PET-MAD-S 1.6+D3(BJ) (machine-learned potential) predicts that tetragonal LiCuBr₂ in P4̄m2 ((001) biaxial strain, ε = -1.5%) has an E_strained − E_unstrained of 0.588 meV/atom and an average of the two in-plane principal stresses (tension taken as positive) of -0.300 GPa.

DFT (PBE) predicts that wurtzite MgTe in P63mc has a bulk modulus K of 34 GPa.